First-principles data

rMS-RPBEl run on Rh3NiAl4 [P4/mmm, no. 123], Ir_Rh defect (14-fold site), 1 in 12 finished: density of electronic states g(E) within roughly 0.4 eV on either side of the Fermi level = 0.347 states/eV per atom